Simulation summary

AM05 gives ordered Zr₀.₅Ti₀.₅O₂ in I-4m2 (+4.5% equibiaxial strain in (001)) a total energy per atom referenced to zero strain of 41.08 meV/atom and a mean biaxial stress (tension positive) of 11.25 GPa.

DFT (PBEsol) gives ordered Si₀.₈₇₅Ge₀.₁₂₅ in P-43m (+2.4% equibiaxial strain in (001)) a total energy per atom referenced to zero strain of 11.45 meV/atom and a mean biaxial stress (tension positive) of 3.660 GPa.